Computed values

Formula; Case; Method; Remark; Cation sublattice layer spacing L1–L2 (L1 at the positive face of the polarization P) [Å]; Cation sublattice layer spacing L2–L3 (L1 at the positive face of the polarization P) [Å]; Cation sublattice layer spacing L3–L4 (L1 at the positive face of the polarization P) [Å]
free-standing HfO2 slab (parent phase: polar orthorhombic Pca21, orientation: (001), cation layers: 4); c-axis polarization, 1×2 surface periodicity, positive face gaining and negative face losing 1 O²⁻ per 52 Å²; r2SCAN+rVV10; "not checked against measurements; it may have no barrier to the lower form; only metastable"; 2.423; 2.505; 2.441